Formula & Symmetry & Theory & Atomic volume [A^3/atom] \\
\hline
TmTlTe2 & R-3m & HSEsol & 33 \\